Calculated properties

According to DFT-PBE, HfTa2C3 [P2/m] has a density of states within about 0.4 eV of the Fermi energy of 0.283 states/eV per atom.
According to DFT-PBEsol, a tetragonal Zr2CO(110) slab [#123] (6.9 Å thick film) has a mean nearest-neighbour distance of 2.240 Å, a film thickness (nucleus to nucleus) of 4.913 Å and a shortest interatomic distance of 2.158 Å.
At the DFT-PBEsol level, a trigonal Fe-Co-Ni-Pd compound Fe3Co3NiPd2(10-10) slab [#157] (11.5 Å thick film) (remark: doubtful) shows a surface energy γ of 2.22 J/m^2.
At the DFT-r2SCAN level, Ga on the Sn site in monoclinic ordered Sn0.5Si0.5O2 [#4] (substitution level 1/4) shows an a-axis length of 5.247 Å, a b-axis length of 4.590 Å, a length of lattice vector c of 7.475 Å, a mean distance between the dopant and its 5 nearest neighbours of 2.086 Å and a relative change in volume per atom of 3.005 %.
According to DFT-PBEsol, orthorhombic CdHgZnTe3 (cadmium mercury zinc telluride) [#44] has an a-axis length of 4.476 Å, a b-axis length of 4.483 Å, a length of lattice vector c of 19.10 Å, a D_calc of 6.595 g/cm³, a mean nearest-neighbour distance of 2.723 Å and a shortest interatomic distance of 2.651 Å.
Experimentally, Mo (Im-3m) has a mean surface energy of 1.96 J/m² (solid at melting point). At the DFT-PBE level, a Mo(111) slab (7.2 Å thick film) (remark: doubtful: it includes the strain energy of another functional's geometry) shows a surface energy γ of 3.10 J/m^2.
According to DFT-PBEsol, tetragonal ZrHf2CN2 [#107] has a C33 of 573.0 GPa, a C44 of 162.3 GPa, a polycrystalline Poisson's ratio ν (Hill average) of 0.218, a longitudinal sound speed in the polycrystalline material of 6.758 km s⁻¹, a vt (polycrystal) of 4.058 km s⁻¹ and an elastic Debye temperature θD of 587.2 K.
At the DFT-PBEsol level, a neutral vacancy on the As sublattice (next to 1 Al and 3 Ga) in orthorhombic ordered Ga0.8Al0.2As [#44] (30-atom cell, chemical potentials of the pure elements) (remark: doubtful) shows an E_f of 3.30 eV.